First-principles data

r2SCAN meta-GGA predicts that Ba₂PoTe (P4/mmm) has a calculated band gap of 1.89 eV.
HSE06 hybrid DFT predicts that ordered SnS₀.₂Te₀.₈ (C2/m) (remark: doubtful: the gap is so narrow that the bands may be crossed or inverted) has a calculated band gap of 0.13 eV.
WC predicts that Pt (Fm-3m) (+1% biaxial strain in the (110) plane, other dimensions held) has a calculated band gap of 0.00 eV. In experiments on unstrained Pt (Fm-3m), the band gap is 0 eV (a metal, no gap).
HSE06 hybrid DFT gives Cd4Hg2STe5 (P3m1) (+2% biaxial strain in the (0001) plane) a calculated band gap of 0.49 eV.
HISS+SOC predicts that Ru₂PtAl₃ (Cmmm) has a calculated band gap of 0.00 eV.
TASK gives ordered Mg₀.₅Hg₀.₅S (P-4m2) (-3% uniaxial strain along [100]) a calculated band gap of 2.30 eV.
HSEsol predicts that WZrTe₄ (R3m) has a calculated band gap of 0.00 eV.
LDA (VWN) gives BaY₂O₄ (Fd-3m) (+2.25% biaxial strain in the (110) plane) a calculated band gap of 3.11 eV.